Sr2MnI6 [P-31m]; r2SCAN+rVV10; calculated band-gap energy: 2.98 eV